At the PBEsol+SOC level, tetragonal FeRhPd [P4/nmm] shows a net magnetization of 1.02 μB per atom.
At the DFT-PBEsol level, trigonal TiNb3C2As2 [P3m1] shows an electronic DOS in a window of about ±0.4 eV centered on the Fermi energy of 0.311 states/eV per atom.
At the r2SCAN+rVV10 level, a neutral Rb monovacancy (8-fold site) in rhombohedral Rb4MnBr6 [R-3c] (supercell of 44 atoms) shows a total magnetization of the cell of 19 μ_B and a highest spin magnetic moment among all atomic sites of 4.514 μ_B.
At the DFT-r2SCAN level, monoclinic Pt7Cu5 [C2] shows an a of 8.920 Å, a unit cell dimension b of 8.126 Å and a cell parameter along the c axis of 4.664 Å.
At the DFT-HSE06 level, orthorhombic Ir5RhAl6 (010) [Cmmm] (t_film = 6.3 Å) (remark: doubtful) shows an electronic DOS in a window of about ±0.2 eV centered on the Fermi energy of 0.310 states/eV per atom.
According to optB86b-vdW, tetragonal HfTaGe (001) [P4/nmm] (t_film = 22.2 Å) (remark: doubtful: it includes the strain energy of another functional's geometry) has a surface energy per unit area of 2.36 J m⁻².
According to HSE03, a neutral Ir antisite on the Mn site in tetragonal Hf3MnIr2 [P4/mmm] (supercell of 24 atoms) has an electronic DOS in a window of about ±0.4 eV centered on the Fermi energy of 0.443 states/eV per atom.
According to DFT-PBEsol, a Ti-for-Y substitution in tetragonal YCu2BiO2Se2 [P4mm] (site fraction 1/4) (remark: doubtful: the moment doesn't fit the electron count, so bands are partly filled on this k-mesh) has a total magnetization of the cell of 0.852 μ_B and a highest spin magnetic moment among all atomic sites of 0.549 μ_B.
At the DFT-PBEsol level, the (110) surface of La3Au2Si4 [C2/m] (7.9 Å film) shows an electron work function of 3.33 eV.
According to rVV10, a Nb-for-Zr substitution in orthorhombic ZrSnSe4 [Pmn21] (site fraction 1/4) has a ΔE_sub of 1.36 eV.
According to DFT-PBEsol, tetragonal Mg4In3Cd [P4/mmm] has a calculated energy band gap of 0.00 eV.
According to DFT-r2SCAN, GaAl5As6 [P2] has an a of 5.675 Å, a unit cell dimension b of 5.675 Å and a cell parameter along the c axis of 8.974 Å.